Calculated properties

* Ge1 Hf3 (space group P1, no. 1), neutral hafnium interstitial, 32 atoms/cell: r2SCAN+SOC mean density of states in a window of roughly ±0.4 eV centred on EF 0.688 states/eV per atom
* Nb1 Si1 (space group P2_13, no. 198), vanadium incorporated on the niobium sublattice, substitution level 1/16: HSE06 mean density of states in a window of roughly ±0.4 eV centred on EF 0.333 states/eV per atom